DFT results

Compound & Symmetry & Case & Functional & Remark & Defect formation energy [eV] \\
\hline
CaLa2Pt2 & P4/mbm & neutral La vacancy, 30-atom cell, from the pure elements & DFT-PBEsol & - & 2.71 \\
Na₂SiTeO₆ & R3 & neutral antisite silicon on the tellurium sublattice, 40-atom cell, chemical potentials of the pure elements & DFT (r2SCAN) & - & -1.23 \\
CaPt₄Ag & F-43m & neutral interstitial hydrogen, 24-atom cell, chemical potentials of the pure elements & rev-vdW-DF2 & doubtful: it includes the strain energy of another functional's geometry & 0.43 \\
SrCaAl4O8 & Imm2 & neutral O vacancy (site 2 of 3), 42-atom cell, from the pure elements & DFT-PBEsol & - & 5.86 \\
PtAgBi₂O₆ & R3 & neutral interstitial hydrogen, 30-atom cell, chemical potentials of the pure elements & SevenNet-l3i5 (machine-learned potential) & - & -1.13 \\
Zn₈SeTe₇ & P3m1 & neutral tellurium vacancy (site 2 of 7), 48-atom cell, chemical potentials of the pure elements & DFT (r2SCAN) & - & 3.41 \\
Ge₂Si₅C₅ & P3m1 & neutral germanium vacancy (3-fold site), 48-atom cell, chemical potentials of the pure elements & optPBE-vdW & doubtful: it includes the strain energy of another functional's geometry & 4.97 \\
Ge2SiC & Pm & neutral Si vacancy (next to 2 Ge and 2 Si), 24-atom cell, from the pure elements & optB88-vdW & doubtful: it includes the strain energy of another functional's geometry & 0.90 \\
Hf₃ZrO₈ & I-42m & neutral hafnium vacancy (site 1 of 2), 24-atom cell, chemical potentials of the pure elements & MACE-MPA-0+D3(BJ) (machine-learned potential) & - & 16.47 \\
Ta₈W & I4/mmm & neutral tantalum vacancy (8-fold site), supercell size: 27 atoms, chemical potential limit: W-rich & DFT-PBEsol & - & 3.23 \\
YSc₃Al₂N₆ & P2/m & neutral scandium vacancy (site 2 of 2), 24-atom cell, chemical potentials of the pure elements & PET-OMat-S (machine-learned potential) & - & 7.58 \\
ZrNb₃N₄ & P-6m2 & neutral antisite zirconium on the niobium sublattice (site 1 of 2), 32-atom cell, chemical potentials of the pure elements & DFT-PBEsol & - & -1.02 \\
In₃GaAs₃Sb & P1 & neutral antisite indium on the antimony sublattice, 32-atom cell, chemical potentials of the pure elements & hybrid DFT (HSE06) & doubtful: it includes the strain energy of another functional's geometry & 1.61 \\
AlCl3 & R-3 & neutral Cl vacancy, 32-atom cell, Al-rich & MACE-MPA-0+D3(BJ) (machine-learned potential) & - & 0.30 \\
ZrSnPtS₆ & Cm & neutral zirconium vacancy, 36-atom cell, chemical potentials of the pure elements & DFT (r2SCAN) & doubtful: it includes the strain energy of another functional's geometry & 8.15 \\
InGa₂AlO₆ & R-3 & neutral aluminum interstitial, 40-atom cell, chemical potentials of the pure elements & DFT (r2SCAN) & - & 1.01 \\
Zr₅C₄N & C2/m & neutral carbon vacancy (site 1 of 2), 30-atom cell, chemical potentials of the pure elements & PET-MAD-S 1.6 (machine-learned potential) & - & 1.57 \\
Sc₃PtGa₅ & P-62m & neutral antisite platinum on the scandium sublattice, 27-atom cell, chemical potentials of the pure elements & r2SCAN+SOC & doubtful: it includes the strain energy of another functional's geometry & 2.32 \\
Ba₂AuP & R-3m & neutral phosphorus vacancy, 28-atom cell, chemical potentials of the pure elements & PET-OMat-S (machine-learned potential) & - & 2.06 \\
LaRu₂In₂B & P4/mmm & neutral lanthanum vacancy, 24-atom cell, chemical potentials of the pure elements & r2SCAN+D3(BJ)+SOC & doubtful: it includes the strain energy of another functional's geometry & 3.58 \\
copper diphosphide & P2₁/c & neutral antisite copper on the phosphorus sublattice (5-fold site), supercell size: 24 atoms, chemical potential limit: Cu-rich & PET-OMAD-S (machine-learned potential) & - & 1.58 \\
Zr₂Ti₃C₅ & R-3m & neutral zirconium vacancy, 40-atom cell, chemical potentials of the pure elements & r2SCAN+SOC & doubtful: it includes the strain energy of another functional's geometry & 9.32 \\
InGa4AlN6 & R3 & neutral In-on-Ga antisite (site 1 of 2), 24-atom cell, from the pure elements & hybrid DFT (HSE06) & - & 1.50 \\
GeSi₅ & P2/c & neutral antisite germanium on the silicon sublattice (site 1 of 3), supercell size: 48 atoms, chemical potential limit: Ge-rich & BEEF-vdW & doubtful: it includes the strain energy of another functional's geometry & 0.11 \\